We ran hybrid DFT (HSE06) on a neutral P interstitial in InAl5P6 (C222) (24-atom cell) and found that its calculated width of the largest electronic gap close to E$_F$ is 0.489 eV and its calculated energy separation between the highest filled and lowest empty states is 0.000 eV. When HgGa$_2$Te$_2$Se$_2$ (No. 1) is calculated with PET-OMAD-S (machine-learned potential), the cell volume per atom is 28 Å3/atom.